Simulation summary

formula  symmetry  system  functional  result  experimental value
BaCuO<sub>2</sub>  Cmcm, orthorhombic  -  r2SCAN meta-GGA  G-modulus 32 GPa; Young's modulus E 85 GPa  -
GaNb(PO<sub>4</sub>)<sub>2</sub>(SO<sub>4</sub>)  Cc, monoclinic  (010) facet  r2SCAN meta-GGA  valence band maximum below the vacuum level 8.4 eV  -
Th<sub>5</sub>NiBi<sub>3</sub>  P6<sub>3</sub>/mcm, hexagonal  -  r2SCAN meta-GGA  lowest formation energy of an A<sub>B</sub> + B<sub>A</sub> antisite defect pair 1.75 eV  -
Cs16Cu15AuSe16  C2/m  -  HSEsol  calculated band gap in the presence of spin-orbit coupling 2.36 eV; mass density 4.82 g cm⁻³; energy relative to competing phases 29 meV/atom  -
ScCoSn  Pnma  no spin  r2SCAN meta-GGA  mean atomic volume 18 Å³ per atom  -
(100) CuSe<sub>6</sub>Br<sub>2</sub> surface  P-1, triclinic  -  r2SCAN meta-GGA  DFT-r2SCAN adsorption energy of atomic hydrogen 0.32 eV; DFT-r2SCAN adsorption energy of atomic sulfur 0.51 eV; hydrogen adsorption energy minus sulfur adsorption energy with the r2SCAN meta-GGA functional -0.18 eV  -
V4Al5  Fmmm  -  r2SCAN meta-GGA  mass density 4.27 g cm⁻³; E<sub>coh</sub> per atom 4.32 eV atom⁻¹; electronic density of states at the Fermi level N(E<sub>F</sub>) 0.51 per eV per atom  -
Mo4O11  Pc  -  r2SCAN+U  formation energy per atom -1.9 eV atom⁻¹  Mo4O11 (phase not stated): formation enthalpy -2807 kJ/mol
CdS<sub>2</sub>O<sub>6</sub>F<sub>2</sub>  P-3, trigonal  -  r2SCAN+rVV10  mass density 3.30 g cm⁻³; energy relative to competing phases -35 meV/atom; E<sub>coh</sub> per atom 4.02 eV atom⁻¹  -
BeZnGe<sub>2</sub>As<sub>4</sub>  I-4, tetragonal  -  r2SCAN meta-GGA  total magnetic moment per atom 0.0 Bohr magnetons per atom  -
Hf<sub>6</sub>InN  R-3, rhombohedral  -  r2SCAN meta-GGA  mean atomic volume 20 Å³ per atom  -
ordered W<sub>0.5</sub>Mo<sub>0.5</sub>O<sub>2</sub>  Cmmm, orthorhombic  -  r2SCAN+U  formation energy per atom -2.1 eV atom⁻¹  -
TaWO<sub>5</sub>  C2/c, monoclinic  -  r2SCAN+rVV10  formation energy per atom -2.6 eV atom⁻¹  -
Zn<sub>2</sub>AuAlS<sub>4</sub>  I-42m, tetragonal  -  r2SCAN meta-GGA  calculated E<sub>g</sub>^dir 1.92 eV  -
Mn2CuAl3  Cmmm  -  r2SCAN meta-GGA  formation energy per atom -0.3 eV atom⁻¹  -
KZnSb  P63/mmc  -  an optimally tuned hybrid (PBE-based, with a spin-orbit correction)  calculated lowest direct band gap minus fundamental band gap from the optimally tuned hybrid 0.00 eV  -